{"formula": "MoTi4", "sg": "P2_1/m", "case": "(001) slab, d_slab = 8.0 Å", "xc": "DFT (r2SCAN)", "average nearest-neighbor distance ⟨d_NN⟩ [angstrom]": 2.634, "slab thickness d between the centres of the outermost atoms [angstrom]": 6.153, "smallest interatomic separation [angstrom]": 2.597}
{"formula": "Rh3Ta", "sg": "R-3m", "case": "(0001) slab, d_slab = 11.0 Å", "xc": "DFT (r2SCAN)", "average nearest-neighbor distance ⟨d_NN⟩ [angstrom]": 2.627, "slab thickness d between the centres of the outermost atoms [angstrom]": 8.822, "smallest interatomic separation [angstrom]": 2.595}